Calculated properties

monoclinic HfO2 (P21/c), N on O's site, on the O site with 3 Hf neighbours at a mean 2.08 Å, net spin 0 μB at charge +3 and 1 μB at charge +2, in a metastable form at charge +2
functional: r²SCAN + one-dimensional multiphonon theory with HSE06 coupling
remark: one charge is never the lowest (negative U); a lower electronic state was found; the carrier changes its orbital on the way; one vibration describes it poorly; the host also self-traps holes; the repulsion is overstated; such values missed their lab check badly, and real capture can be far faster
σ_p (direct multiphonon, 300 K, q = +2): 2.4e-23 cm²

β-Si3N4, defect pair of a silicon vacancy defect and a nitrogen vacancy defect, on the N site with 3 Si neighbours at a mean 1.74 Å, net spin 0 μB at charge -1 and 1 μB at charge -2, in a metastable form at charge -2
functional: DD-r²SCAN + one-dimensional multiphonon theory with HSE06 coupling
remark: a lower electronic state was found; one charge is never the lowest (negative U); one vibration describes it poorly; the carrier changes its orbital on the way; near or past the s-wave limit, so it only shows fast capture; such values missed their lab check badly, and real capture can be far faster
σ_p (direct multiphonon, 300 K, q = -2): 3.7e-14 cm²

InGaZnO4 (P2/m), chromium substitutional on gallium, with its cations ordered, net spin 1 μB at charge +2 and 2 μB at charge +1
functional: DD-r²SCAN + one-dimensional multiphonon theory with HSE06 coupling
remark: other routes probably dominate; such values missed their lab check badly, and real capture can be far faster
σ_p (direct multiphonon, 300 K, q = +1): 2.3e-21 cm²

m-ZrO2, sulfur substitutional on oxygen, on the O site with 3 Zr neighbours at a mean 2.09 Å, net spin 0 μB at charge +6 and 1 μB at charge +5, in a metastable form at charge +5
functional: HISS + one-dimensional multiphonon theory with HSE06 coupling
remark: it has rearranged away from the named sites; one charge is never the lowest (negative U); an unsure charge correction; from an extrapolated curve; near or past the s-wave limit, so it only shows fast capture; such values missed their lab check badly, and real capture can be far faster
electron capture cross section by direct multiphonon emission at room temperature for the defect in charge state +6: 4.8e-14 cm²

4H-SiC, selenium substitutional on carbon, on the hexagonal site of C, net spin 0 μB at charge +2 and 1 μB at charge +1
functional: r²SCAN + one-dimensional multiphonon theory with HSE06 coupling
remark: other routes probably dominate; such values missed their lab check badly, and real capture can be far faster
σ_p (direct multiphonon, 300 K, q = +1): 2.9e-24 cm²

monoclinic Ga2O3, carbon substitutional on oxygen, on the O site with 3 Ga neighbours at a mean 1.91 Å, net spin 0 μB at charge +4 and 1 μB at charge +3, in a metastable form at charge +4
functional: HISS + one-dimensional multiphonon theory with HSE06 coupling
remark: it has rearranged away from the named sites; one charge is never the lowest (negative U); an unsure charge correction; from an extrapolated curve; near or past the s-wave limit, so it only shows fast capture; such values missed their lab check badly, and real capture can be far faster
electron capture cross section by direct multiphonon emission at room temperature for the defect in charge state +4: 1.6e-14 cm²

c-Si, defect pair of substitutional indium and substitutional gold, net spin 1 μB at charge -1 and 0 μB at charge -2
functional: r²SCAN + one-dimensional multiphonon theory with HSE06 coupling
remark: one charge would lose its carrier to a band; from an extrapolated curve; such values missed their lab check badly, and real capture can be far faster
electron capture cross section by direct multiphonon emission at room temperature for the defect in charge state -1: 5.7e-20 cm²

α-GaN, defect pair of a nitrogen vacancy defect and an indium substitutional on gallium, net spin 0 μB at charge +3 and 1 μB at charge +2
functional: DD-r²SCAN + one-dimensional multiphonon theory with HSE06 coupling
remark: the repulsion is overstated; depends on where the coupling is taken; such values missed their lab check badly, and real capture can be far faster
σ_p (direct multiphonon, 300 K, q = +2): 7.5e-22 cm²

alpha-Al2O3 (R-3c), Rh on Al's site, net spin 1 μB at charge -1 and 2 μB at charge -2
functional: r²SCAN + one-dimensional multiphonon theory with HSE06 coupling
remark: such values missed their lab check badly, and real capture can be far faster
electron capture cross section by direct multiphonon emission at room temperature for the defect in charge state -1: 5e-17 cm²

wurtzite ZnO, lithium substitutional on zinc, net spin 1 μB at charge 0 and 0 μB at charge -1
functional: DD-r²SCAN + one-dimensional multiphonon theory with HSE06 coupling
remark: this level is far from its measurements; such values missed their lab check badly, and real capture can be far faster
electron capture cross section by direct multiphonon emission at room temperature for the defect in charge state 0: 7.5e-22 cm²

diamond-cubic Ge (Fd-3m), substitutional gold, net spin 1 μB at charge 0 and 0 μB at charge -1
functional: DD-r²SCAN + one-dimensional multiphonon theory with HSE06 coupling
remark: the spin is unsure; from an extrapolated curve; other routes probably dominate; such values missed their lab check badly, and real capture can be far faster
electron capture cross section by direct multiphonon emission at room temperature for the defect in charge state 0: 1.8e-21 cm²
σ_p (direct multiphonon, 300 K, q = -1): 5.4e-18 cm²

zinc-blende InP (F-43m), Ir on In's site, net spin 2 μB at charge 0 and 3 μB at charge -1
functional: DD-r²SCAN + one-dimensional multiphonon theory with HSE06 coupling
remark: the spin is unsure; such values missed their lab check badly, and real capture can be far faster
electron capture cross section by direct multiphonon emission at room temperature for the defect in charge state 0: 7.7e-18 cm²

α-quartz SiO2, defect pair of the hydrogen interstitial and an arsenic substitutional on silicon, net spin 1 μB at charge -1 and 0 μB at charge -2, in a metastable form at charge -1
functional: HISS + one-dimensional multiphonon theory with HSE06 coupling
remark: one charge is never the lowest (negative U); the pair isn't bound at some charges; one vibration describes it poorly; the repulsion is overstated; depends on where the coupling is taken; such values missed their lab check badly, and real capture can be far faster
electron capture cross section by direct multiphonon emission at room temperature for the defect in charge state -1: 6e-22 cm²

bixbyite In2O3 (Ia-3), Fe on In's site, on the In site with 6 O neighbours at a mean 2.19 Å, net spin 4 μB at charge +1 and 5 μB at charge 0
functional: r²SCAN + one-dimensional multiphonon theory with HSE06 coupling
remark: other routes probably dominate; such values missed their lab check badly, and real capture can be far faster
electron capture cross section by direct multiphonon emission at room temperature for the defect in charge state +1: 1.6e-19 cm²

zinc-blende GaAs (F-43m), titanium substitutional on gallium, net spin 1 μB at charge 0 and 2 μB at charge -1
functional: HISS + one-dimensional multiphonon theory with HSE06 coupling
remark: such values missed their lab check badly, and real capture can be far faster
electron capture cross section by direct multiphonon emission at room temperature for the defect in charge state 0: 3.8e-22 cm²